DFT results

Within RPBE//r2SCAN+rVV10, the reaction O-H* + SiMe3(OMe) + NH3 → O-SiMe3* + MeOH + NH3 (first ligand exchange) on α-cristobalite SiO2(101) with 4.9 single silanols per nm² (1.63 nm² cell) (remark: r2SCAN+rVV10 missed its lab check on barriers; a higher saddle may lie on the way; a lower path may exist; the saddle covers only a later part of the step; the saddle covers only part of the step) is found to have a reverse activation energy from the adsorbed products of 1.29 eV.
Within rev-vdW-DF2//r2SCAN+rVV10, the reaction O-H* + Ta(NMe2)5 → O-Ta(NMe2)4* + HNMe2 (first ligand exchange) on OH-terminated β-Ga₂O₃(010) with 5.8 terminal OH/nm² plus 5.8 bridging OH/nm² (A = 1.37 nm² per surface cell) (remark: r2SCAN+rVV10 missed its lab check on barriers; other bonds change too) is found to have a reverse activation energy from the adsorbed products of 0.60 eV.